With DFT-r2SCAN, we obtain for an Ag_Ti center in Ti2AlN (P63/mmc, #194) a Bader charge of Ag of -1.04 e, a magnetic moment of Ag of 0 μB, a relaxation volume of 5.3 Å³, a shortest Ag-Al distance of 2.54 Å, a shortest Ag-N distance of 2.58 Å and a shortest Ag-Ti distance of 3.03 Å.
With DFT-r2SCAN, we obtain for an extra Ag atom in amorphous AlN (charge 0, mean over cells' lowest sites) (remark: a learned potential made the glass; charge or spin leaves the guest in some cells) a Bader charge of Ag of -0.08 e and a net spin moment of 1 μB.
Calculations on Ag diffusion via vacancies in Ru2Al3 (I4/mmm, #139) (replacing ruthenium, with a ruthenium-site vacancy as its partner) with DFT-r2SCAN yield a Bader charge of Ag (at the transition state) of -1.40 e, a magnetic moment of Ag (at the transition state) of 0 μB, a relaxation volume (at the transition state) of 8.3 Å³, a shortest Ag-Al distance (at the transition state) of 2.60 Å and a shortest Ag-Ru distance (at the transition state) of 2.93 Å.
Calculations on Ag diffusion via vacancies in IrAl (Pm-3m, #221) (replacing aluminum, with an aluminum-site vacancy as its partner) with DFT-r2SCAN yield a Bader charge of Ag (in the lowest state) of 0.05 e, a magnetic moment of Ag (in the lowest state) of 0 μB, a relaxation volume (in the lowest state) of -2.6 Å³, a shortest Ag-Ir distance (in the lowest state) of 2.68 Å and a shortest Ag-Al distance (in the lowest state) of 2.94 Å.